DFT results

## Fr2NaGaCl5F (space group I4mm), +1.8% shear strain between [110] and [001]
DFT-PBEsol results
remark: without LO-TO splitting
ω_max(Γ): 441 cm⁻¹

## monoclinic YAgTe2 (space group P2/m, no. 10)
DFT-PBEsol results
remark: without LO-TO splitting
ω_max(Γ): 181 cm⁻¹

## rhombohedral CS14 (space group R-3m, no. 166), pressurized to 1.5 GPa
BEEF-vdW results
remark: without LO-TO splitting
ω_max(Γ): 1521 cm⁻¹

## monoclinic HgBeZn2S2Se2 (space group P2, no. 3), [001], [010] shear strain component = +3%
DFT-HSE06 results
remark: without LO-TO splitting
ω_max(Γ): 474 cm⁻¹

## MgAgZn2 (space group I4/mmm)
DFT-r2SCAN results
remark: without LO-TO splitting
ω_max(Γ): 252 cm⁻¹

## Ga4Te3Se (space group Pm), +3% shear strain between [100] and [010]
PET-OMat-S+D3(BJ) (machine-learned potential) results
remark: without LO-TO splitting
ω_max(Γ): 281 cm⁻¹

## Zr2TiSSe5 (space group Cm), at 0.5 GPa
r2SCAN+D3(BJ) results
remark: without LO-TO splitting
ω_max(Γ): 319 cm⁻¹

## monoclinic Al3InS4Se2 (space group Cm, no. 8)
SevenNet-0 (machine-learned potential) results
remark: without LO-TO splitting
ω_max(Γ): 426 cm⁻¹